Simulation summary

We ran r2SCAN + T-matrix and Boltzmann transport on Cr on Si's site in 3C-SiC (space group F-43m) (charge +2, no free-carrier scattering) (remark: this method missed its lab check on dopants that give free carriers; the defect's scattering is probably a little low; may not be converged in the phonon mesh) and found that its n_defect for a 10% reduction in κL at 300 K is 7.6e+18 cm⁻³ and its n_defect for a 50% reduction in κL at 300 K is 1.4e+20 cm⁻³.